CH3CH2C* → CH3CHC* + H* on Ir(100) by harmonic transition-state theory on RPBE//rev-vdW-DF2 => log₁₀ of the forward rate constant kf (s⁻¹) at 200 °C 5.5, log₁₀ of the forward rate constant kf (s⁻¹) at 300 °C 6.8, log₁₀ of the forward rate constant kf (s⁻¹) at 400 °C 7.7, log10 of the reverse rate coefficient in s⁻¹ per surface site at 300 °C, for unit coverages of the reacting species 7.0
CH3CH(CH3)OH* → CH3C(CH3)OH* + H* on Rh(111) already carrying 3.0 × 10¹⁴ CH2CHCH2/cm², 1.01 nm² surface supercell by harmonic transition-state theory on r2SCAN+rVV10//rev-vdW-DF2 (remark: the same calculation in rev-vdW-DF2 missed its lab check on clean surfaces' barriers; the slab's lower magnetic state isn't used; may be too fast, as any rise to the separated fragments isn't counted) => log₁₀ of the forward rate constant kf (s⁻¹) at 200 °C 2.8, log₁₀ of the forward rate constant kf (s⁻¹) at 300 °C 4.4, log₁₀ of the forward rate constant kf (s⁻¹) at 400 °C 5.5, log10 of the reactive uptake coefficient at 300 °C, excluding site blocking by the layer -5.0